First-principles data

| Crystal | Case | Functional | Remark | Shortest Fe-Fe distance within the cluster [Å] | Shortest distance to a surface Se atom [Å] | Net Bader charge on the cluster [e] | Net Hirshfeld spin moment on the cluster [μB] | Adhesion energy against the free cluster frozen in this shape (positive if bound) [eV] |
|---|---|---|---|---|---|---|---|---|
| cluster of 6 Fe atoms on a MoSe$_{2}$ monolayer | lowest flat-lying form | r2SCAN+rVV10 | the flat form isn't level | 2.24 | 2.37 | 1.38 | 19.6 | 3.91 |